Relaxed structures from a DFT study of TiO2 (I41/amd); anatase structure, in tension along [001]

They can include metastable forms, forms that only their symmetry keeps from distorting, and reference structures, such as a clean host or a free molecule. Many lattices were held, and may come from another functional.

The crystal (TiO2), relaxed in r2SCAN with its tensile strain held at 1% and its other strains free:
{"group": "I4_1/amd", "origin": 2, "cell": {"a": 3.766, "c": 9.679}, "sites": [["O", "8e", 0, 0.25, 0.0811], ["Ti", "4a", 0, 0.25, 0.875]]}

The crystal (TiO2), relaxed in r2SCAN with its tensile strain held at 2.5% and its other strains free:
{"group": "I4_1/amd", "origin": 2, "cell": {"a": 3.749, "c": 9.822}, "sites": [["O", "8e", 0, 0.25, 0.0794], ["Ti", "4a", 0, 0.25, 0.875]]}

The crystal (TiO2), relaxed in r2SCAN with its tensile strain held at 5% and its other strains free:
{"group": "I4_1/amd", "origin": 2, "cell": {"a": 3.721, "c": 10.062}, "sites": [["O", "8e", 0, 0.25, 0.0768], ["Ti", "4a", 0, 0.25, 0.875]]}

The crystal (TiO2), relaxed in r2SCAN with its tensile strain held at 7.5% and its other strains free:
{"group": "I4_1/amd", "origin": 2, "cell": {"a": 3.692, "c": 10.301}, "sites": [["O", "8e", 0, 0.25, 0.0746], ["Ti", "4a", 0, 0.25, 0.875]]}

The crystal (TiO2), relaxed in r2SCAN with its tensile strain held at 10% and its other strains free:
{"group": "I4_1/amd", "origin": 2, "cell": {"a": 3.664, "c": 10.541}, "sites": [["O", "8e", 0, 0.25, 0.0727], ["Ti", "4a", 0, 0.25, 0.875]]}

The crystal (TiO2), relaxed in r2SCAN with its tensile strain held at 12.5% and its other strains free:
{"group": "I4_1/amd", "origin": 2, "cell": {"a": 3.637, "c": 10.781}, "sites": [["O", "8e", 0, 0.25, 0.0713], ["Ti", "4a", 0, 0.25, 0.875]]}

The crystal (TiO2), relaxed in r2SCAN with its tensile strain held at 15% and its other strains free:
{"group": "I4_1/amd", "origin": 2, "cell": {"a": 3.611, "c": 11.02}, "sites": [["O", "8e", 0, 0.25, 0.0702], ["Ti", "4a", 0, 0.25, 0.875]]}

The crystal (TiO2), relaxed in r2SCAN with its tensile strain held at 17.5% and its other strains free:
{"group": "I4_1/amd", "origin": 2, "cell": {"a": 3.585, "c": 11.26}, "sites": [["O", "8e", 0, 0.25, 0.0695], ["Ti", "4a", 0, 0.25, 0.875]]}

The crystal (TiO2), relaxed in r2SCAN with its tensile strain held at 20% and its other strains free:
{"group": "I4_1/amd", "origin": 2, "cell": {"a": 3.562, "c": 11.499}, "sites": [["O", "8e", 0, 0.25, 0.069], ["Ti", "4a", 0, 0.25, 0.875]]}

The crystal (TiO2), relaxed in r2SCAN with its tensile strain held at 25% and its other strains free:
{"group": "I4_1/amd", "origin": 2, "cell": {"a": 3.516, "c": 11.978}, "sites": [["O", "8e", 0, 0.25, 0.069], ["Ti", "4a", 0, 0.25, 0.875]]}

The crystal (TiO2), relaxed in r2SCAN with its tensile strain held at 22.5% and its other strains free:
{"group": "I4_1/amd", "origin": 2, "cell": {"a": 3.538, "c": 11.739}, "sites": [["O", "8e", 0, 0.25, 0.0689], ["Ti", "4a", 0, 0.25, 0.875]]}

The crystal (TiO2), relaxed in PBEsol with its tensile strain held at 1% and its other strains free:
{"group": "I4_1/amd", "origin": 2, "cell": {"a": 3.759, "c": 9.648}, "sites": [["O", "8e", 0, 0.25, 0.0813], ["Ti", "4a", 0, 0.25, 0.875]]}

The crystal (TiO2), relaxed in PBEsol with its tensile strain held at 2.5% and its other strains free:
{"group": "I4_1/amd", "origin": 2, "cell": {"a": 3.742, "c": 9.792}, "sites": [["O", "8e", 0, 0.25, 0.0795], ["Ti", "4a", 0, 0.25, 0.875]]}

The crystal (TiO2), relaxed in PBEsol with its tensile strain held at 5% and its other strains free:
{"group": "I4_1/amd", "origin": 2, "cell": {"a": 3.713, "c": 10.031}, "sites": [["O", "8e", 0, 0.25, 0.0769], ["Ti", "4a", 0, 0.25, 0.875]]}

The crystal (TiO2), relaxed in PBEsol with its tensile strain held at 7.5% and its other strains free:
{"group": "I4_1/amd", "origin": 2, "cell": {"a": 3.685, "c": 10.269}, "sites": [["O", "8e", 0, 0.25, 0.0745], ["Ti", "4a", 0, 0.25, 0.875]]}

The crystal (TiO2), relaxed in PBEsol with its tensile strain held at 10% and its other strains free:
{"group": "I4_1/amd", "origin": 2, "cell": {"a": 3.656, "c": 10.508}, "sites": [["O", "8e", 0, 0.25, 0.0726], ["Ti", "4a", 0, 0.25, 0.875]]}

The crystal (TiO2), relaxed in PBEsol with its tensile strain held at 12.5% and its other strains free:
{"group": "I4_1/amd", "origin": 2, "cell": {"a": 3.629, "c": 10.747}, "sites": [["O", "8e", 0, 0.25, 0.0709], ["Ti", "4a", 0, 0.25, 0.875]]}

The crystal (TiO2), relaxed in PBEsol with its tensile strain held at 15% and its other strains free:
{"group": "I4_1/amd", "origin": 2, "cell": {"a": 3.603, "c": 10.986}, "sites": [["O", "8e", 0, 0.25, 0.0697], ["Ti", "4a", 0, 0.25, 0.875]]}

The crystal (TiO2), relaxed in PBEsol with its tensile strain held at 17.5% and its other strains free:
{"group": "I4_1/amd", "origin": 2, "cell": {"a": 3.578, "c": 11.225}, "sites": [["O", "8e", 0, 0.25, 0.0688], ["Ti", "4a", 0, 0.25, 0.875]]}

The crystal (TiO2), relaxed in PBEsol with its tensile strain held at 20% and its other strains free:
{"group": "I4_1/amd", "origin": 2, "cell": {"a": 3.554, "c": 11.464}, "sites": [["O", "8e", 0, 0.25, 0.0683], ["Ti", "4a", 0, 0.25, 0.875]]}

The crystal (TiO2), relaxed in PBEsol with its tensile strain held at 25% and its other strains free:
{"group": "I4_1/amd", "origin": 2, "cell": {"a": 3.509, "c": 11.941}, "sites": [["O", "8e", 0, 0.25, 0.0683], ["Ti", "4a", 0, 0.25, 0.875]]}

The crystal (TiO2), relaxed in PBEsol with its tensile strain held at 27.5% and its other strains free:
{"group": "I4_1/amd", "origin": 2, "cell": {"a": 3.488, "c": 12.18}, "sites": [["O", "8e", 0, 0.25, 0.0686], ["Ti", "4a", 0, 0.25, 0.875]]}

The crystal (TiO2), relaxed in PBEsol with its tensile strain held at 22.5% and its other strains free:
{"group": "I4_1/amd", "origin": 2, "cell": {"a": 3.531, "c": 11.702}, "sites": [["O", "8e", 0, 0.25, 0.0681], ["Ti", "4a", 0, 0.25, 0.875]]}

The crystal (TiO2), relaxed in RPBE with its tensile strain held at 1% and its other strains free:
{"group": "I4_1/amd", "origin": 2, "cell": {"a": 3.811, "c": 9.897}, "sites": [["O", "8e", 0, 0.25, 0.0797], ["Ti", "4a", 0, 0.25, 0.875]]}

The crystal (TiO2), relaxed in RPBE with its tensile strain held at 2.5% and its other strains free:
{"group": "I4_1/amd", "origin": 2, "cell": {"a": 3.793, "c": 10.044}, "sites": [["O", "8e", 0, 0.25, 0.0781], ["Ti", "4a", 0, 0.25, 0.875]]}

The crystal (TiO2), relaxed in RPBE with its tensile strain held at 5% and its other strains free:
{"group": "I4_1/amd", "origin": 2, "cell": {"a": 3.763, "c": 10.289}, "sites": [["O", "8e", 0, 0.25, 0.0758], ["Ti", "4a", 0, 0.25, 0.875]]}

The crystal (TiO2), relaxed in RPBE with its tensile strain held at 7.5% and its other strains free:
{"group": "I4_1/amd", "origin": 2, "cell": {"a": 3.734, "c": 10.534}, "sites": [["O", "8e", 0, 0.25, 0.0738], ["Ti", "4a", 0, 0.25, 0.875]]}

The crystal (TiO2), relaxed in RPBE with its tensile strain held at 10% and its other strains free:
{"group": "I4_1/amd", "origin": 2, "cell": {"a": 3.705, "c": 10.779}, "sites": [["O", "8e", 0, 0.25, 0.0722], ["Ti", "4a", 0, 0.25, 0.875]]}

The crystal (TiO2), relaxed in RPBE with its tensile strain held at 12.5% and its other strains free:
{"group": "I4_1/amd", "origin": 2, "cell": {"a": 3.677, "c": 11.024}, "sites": [["O", "8e", 0, 0.25, 0.071], ["Ti", "4a", 0, 0.25, 0.875]]}

The crystal (TiO2), relaxed in RPBE with its tensile strain held at 15% and its other strains free:
{"group": "I4_1/amd", "origin": 2, "cell": {"a": 3.651, "c": 11.269}, "sites": [["O", "8e", 0, 0.25, 0.0702], ["Ti", "4a", 0, 0.25, 0.875]]}

The crystal (TiO2), relaxed in RPBE with its tensile strain held at 17.5% and its other strains free:
{"group": "I4_1/amd", "origin": 2, "cell": {"a": 3.626, "c": 11.514}, "sites": [["O", "8e", 0, 0.25, 0.0697], ["Ti", "4a", 0, 0.25, 0.875]]}

The crystal (TiO2), relaxed in RPBE with its tensile strain held at 22.5% and its other strains free:
{"group": "I4_1/amd", "origin": 2, "cell": {"a": 3.579, "c": 12.004}, "sites": [["O", "8e", 0, 0.25, 0.0697], ["Ti", "4a", 0, 0.25, 0.875]]}

The crystal (TiO2), relaxed in RPBE with its tensile strain held at 20% and its other strains free:
{"group": "I4_1/amd", "origin": 2, "cell": {"a": 3.602, "c": 11.759}, "sites": [["O", "8e", 0, 0.25, 0.0696], ["Ti", "4a", 0, 0.25, 0.875]]}
